* AlLiS2 [P4_12_12, no. 92]: r²SCAN formation energy -1.45 eV/atom
* LiBO2 [Aem2, no. 39]: r²SCAN formation energy -2.49 eV/atom; vs measured: LiBO2 (P21/c): formation enthalpy -2.6745 eV/atom (298.15 K)
* RuNiSe4 [P2_1/c, no. 14]: r²SCAN formation energy -0.41 eV/atom
* ScCdCsS3 [R3m, no. 160]: r²SCAN formation energy -1.56 eV/atom
* NiKCl3 [Pm-3m, no. 221]: r2SCAN+rVV10 formation energy -1.57 eV/atom
* CsVMnAs2 [Cccm]: r2SCAN+rVV10 formation energy -0.65 eV/atom
* Fe9S8 [Fm-3m, no. 225]: r²SCAN formation energy -0.48 eV/atom
* Tl2SeO4 [C2, no. 5]: r2SCAN+rVV10 formation energy -0.93 eV/atom; vs measured: Tl2SeO4 (Pnma): formation enthalpy -635.8 kJ/mol (298.15 K, solubility measurements)
* V4CsSb12 [Im-3, no. 204]: r²SCAN formation energy -0.12 eV/atom
* RbBiSi2O6 [C2]: r²SCAN formation energy -2.36 eV/atom
* NiYSi [Pnma, no. 62]: r²SCAN formation energy -0.83 eV/atom
* RhCrF6 [R-3, no. 148]: GGA-PBE formation energy -2.07 eV/atom
* ZnPt3O6 [Cmmm]: r2SCAN+rVV10 formation energy -0.89 eV/atom
* BPS4 [I222, no. 23]: r²SCAN formation energy -0.36 eV/atom
* ordered Sn2.5Ge0.5As2 [P3m1, no. 156]: r²SCAN formation energy -0.02 eV/atom
* S2O7I6Cl4 [P1, no. 1]: r2SCAN+D4 formation energy -0.61 eV/atom
* Mn5GeO8 [C2]: r²SCAN formation energy -1.93 eV/atom
* CsCl-type AuTm [Pm-3m, no. 221]: GGA-PBEsol formation energy -0.91 eV/atom
* ZnB2O4 [Pc, no. 7]: GGA-PBE formation energy -2.09 eV/atom
* FePdF6 [R-3]: r²SCAN formation energy -2.02 eV/atom
* VLi3O4 [P-43n, no. 218]: r²SCAN formation energy -2.42 eV/atom
* Na3Sb3O8 [P-3, no. 147]: r²SCAN formation energy -1.45 eV/atom
* SnCrCuSe4 [Imma, no. 74]: r2SCAN+rVV10 formation energy -0.58 eV/atom
* HgPb2Cl6 [P-62m, no. 189]: r2SCAN+rVV10 formation energy -1.19 eV/atom